First-principles data

Zn2NiO4 (space group Imma), -1.5% biaxial strain in the (010) plane / r²SCAN / longest Ni–neighbour distance in the first coordination sphere 1.923 Å / lattice strain perpendicular to the (010) planes 1.246 %
PtRh3Sr2 (space group R-3m), at 2.5 GPa / LDA / cell volume per atom 17.9 Å^3/atom